First-principles data

Crystal & Space group & Theory & Energy relative to the P-1 structure [meV/atom] \\
\hline
Al$_2$SiO$_5$ & C2/c & r2SCAN & 83.47 \\